Calculated properties

compound & space group & method & calculated bandgap energy [eV] \\
\hline
Cr2 Ni1 Pt5 & Pbam & r2SCAN meta-GGA & 0.00 \\
Mg1 S1 & Pm$\bar{3}$n & r2SCAN+rVV10 & 3.43 \\